Simulation summary

[DFT (r2SCAN)] Fe5Ni6Rh (space group #65): Fe 3d orbital occupancy per atom = 6.6, occupied Fe 3d band centre relative to E_F = -3.18 eV, Ni 3d orbital occupancy per atom = 8.8, occupied Ni 3d band centre relative to E_F = -2.35 eV, Rh 4d orbital occupancy per atom = 8.4, occupied Rh 4d band centre relative to E_F = -3.25 eV
[DFT (r2SCAN)] Ba3Cu2Ga4 (space group P-6m2): Ga 4p orbital occupancy per atom = 2.6, occupied Ga 4p band centre relative to E_F = -1.97 eV
[r2SCAN+rVV10] BaP2 (space group #14): Ba 5p orbital occupancy per atom = 6.0, Ba 5p-band center vs. VBM (occupied states) = -13.49 eV, P 3p orbital occupancy per atom = 4.0, P 3p-band center vs. VBM (occupied states) = -3.23 eV
[DFT (r2SCAN)] Pd9Bi2Te (space group #123): Te 5s orbital occupancy per atom = 1.8, occupied Te 5s band centre relative to E_F = -12.30 eV, Te 5p orbital occupancy per atom = 4.0, occupied Te 5p band centre relative to E_F = -4.90 eV
[r2SCAN+rVV10] Cs4CeAc3S8 (space group #166): Cs 5p orbital occupancy per atom = 5.9, Cs 5p-band center vs. VBM (occupied states) = -9.37 eV, Ce 5d orbital occupancy per atom = 1.6, Ce 4f orbital occupancy per atom = 1.2, Ce 4f-band center vs. VBM (occupied states) = -0.25 eV, Ac 6d orbital occupancy per atom = 1.7
[DFT (r2SCAN)] HfZr5In6 (space group #71): In 5p orbital occupancy per atom = 2.3, occupied In 5p band centre relative to E_F = -2.85 eV
[DFT (r2SCAN)] Ta3C2P (space group P63/mmc): Ta 5d orbital occupancy per atom = 3.9, C 2p orbital occupancy per atom = 3.4, occupied C 2p band centre relative to E_F = -5.05 eV, P 3p orbital occupancy per atom = 3.6, occupied P 3p band centre relative to E_F = -4.74 eV
[DFT (r2SCAN)] Nb6MoRh (space group #139): Nb 4d orbital occupancy per atom = 4.2, occupied Nb 4d band centre relative to E_F = -2.09 eV, Mo 4d orbital occupancy per atom = 5.3, occupied Mo 4d band centre relative to E_F = -2.12 eV, Rh 4d orbital occupancy per atom = 8.1, occupied Rh 4d band centre relative to E_F = -3.44 eV
[DFT (r2SCAN)] SrCu4As3 (space group #123): Cu 3d orbital occupancy per atom = 9.7, occupied Cu 3d band centre relative to E_F = -3.18 eV, As 4s orbital occupancy per atom = 1.7, occupied As 4s band centre relative to E_F = -11.78 eV, As 4p orbital occupancy per atom = 4.2, occupied As 4p band centre relative to E_F = -3.97 eV
[DFT (r2SCAN)] BaLaMgRuO6 (space group #82): Ba 5p orbital occupancy per atom = 5.9, Ba 5p-band center vs. VBM (occupied states) = -10.57 eV, La 5d orbital occupancy per atom = 1.2, La 5d-band center vs. VBM (occupied states) = -3.16 eV, La 4f orbital occupancy per atom = 0.2, La 4f-band center vs. VBM (occupied states) = -2.28 eV
[DFT (r2SCAN)] Ba2Pd4Sn3 (space group #64): Ba 5p orbital occupancy per atom = 5.9, occupied Ba 5p band centre relative to E_F = -13.55 eV, Pd 4d orbital occupancy per atom = 9.4, occupied Pd 4d band centre relative to E_F = -2.96 eV, Sn 5s orbital occupancy per atom = 1.5, occupied Sn 5s band centre relative to E_F = -7.32 eV
[DFT (r2SCAN)] ScRu2Bi (space group #225): Bi 6p orbital occupancy per atom = 3.2, occupied Bi 6p band centre relative to E_F = -5.20 eV